First-principles data

(0001) face of alpha-quartz SiO2 bearing 9.7 fluorine atoms per square nanometer, etch step (*O)SiF3 + H2O(g) → *OH + SiF3(OH)(g) (H2O breaking the last Si-O back bond; once the site has reacted with 1 HF), 1.44 nm² slab model / HSE06-D3(BJ)//r2SCAN+rVV10 with a ωB97M-V cluster correction (remark: not checked against measurements) / adsorption energy before reaction (negative if bound) -0.28 eV / reaction energy (from the separated reactants to the separated products) 0.21 eV / reaction energy (from the separated reactants to the adsorbed products, before desorption) -0.32 eV / desorption energy of the gaseous product 0.53 eV